Q: What does r²SCAN+rVV10 give for Pca2₁ ZrO2 with 3.12% Mg on cation sites, compensated by vacancies on 1.56% of O sites (epitaxially strained to the (111) plane of the polar phase at -1% biaxial strain, in its own lowest-energy orientation, single Zr31MgO63 SQS)?
A: The effective number of nearest neighbors of Mg is 5.5, the mean Mg bond length is 2.097 angstrom, the effective number of nearest neighbors of Zr is 6.7, the mean Zr bond length is 2.137 angstrom, the effective number of nearest neighbors of O is 3.4 and the mean O bond length is 2.135 angstrom.